Q: What does HSE06 give for In$_5$Cu$_{10}$B$_5$As$_2$S$_{18}$ [P1] (closely spaced dopants)?
A: The computed widest gap near the Fermi level is 1.693 eV and the computed gap between filled and empty levels is 0.101 eV.

Q: What does DD-RSH-CAM give for an Ag-for-Si substitution in Ni$_2$SiO$_4$ spinel (1 out of 4)?
A: The computed widest gap near the Fermi level is 1.870 eV, the computed gap between filled and empty levels is 0.000 eV, the net spin moment of the cell is 13 μB and the largest spin moment on one atom is 1.815 μB.

Task: estimate the r2SCAN+rVV10 result for a neutral vacant Al site in AlGa$_3$InN$_5$ [Imm2] (50-atom simulation cell).
Answer: computed widest gap near the Fermi level 0.720 eV and computed gap between filled and empty levels 0.480 eV

Task: estimate the PBEsol result for an As-for-O substitution (3-fold site) in WBa$_3$O$_6$ [C2/m] (1 out of 24) (remark: doubtful).
Answer: computed widest gap near the Fermi level 0.926 eV